First-principles data

Compound & Space group & System & Method & Remark & Result \\
\hline
Ni2AgZnF8 & Cmmm & neutral Ag-on-Ni antisite, 24-atom cell, from the pure elements & TM & not the ground state; doubtful: it includes the strain energy of another functional's geometry & formation enthalpy 2.45 eV \\
HfIrGa5 & P4/mmm & Ge substituting for Ga (12-fold site), 20% Ge & r²SCAN & - & density of states within about 0.4 eV of the Fermi energy 0.328 states/eV per atom \\